Compound	Space group	Theory	Result
Ba4RhSn	C2/c	DFT (r2SCAN)	closest Ba–Rh contact distance 3.20 Å; closest Ba–Sn contact distance 3.57 Å
CaGa2S4	Fddd	DFT (r2SCAN)	electron effective mass along the c axis 0.50 mₑ; electron m* (∥ a) 0.67 mₑ; electron effective mass along b 1.6 mₑ